Simulation summary

the fluorite-type lutetium dihydride(111) surface (Fm3̄m) (film thickness 5.8 Å) was studied in PBE, where its height difference between the highest and lowest nuclei in the film equals 4.582 Å and its minimum atomic pair distance r_min equals 2.114 Å.

Within PBE, the CsCl-type cesium hydride(110) surface (Pm3̄m) (film thickness 5.4 Å) is found to have a height difference between the highest and lowest nuclei in the film of 2.680 Å and a minimum atomic pair distance r_min of 3.108 Å.

the ε-titanium hydride(101) surface (film thickness 5.0 Å) was studied in PBEsol, where its height difference between the highest and lowest nuclei in the film equals 4.209 Å and its minimum atomic pair distance r_min equals 1.899 Å.

the Sr₂FeH₆(111) surface (Fm3̄m) (film thickness 8.6 Å) was studied in PBE (remark: doubtful), where its height difference between the highest and lowest nuclei in the film equals 6.285 Å and its minimum atomic pair distance r_min equals 1.624 Å.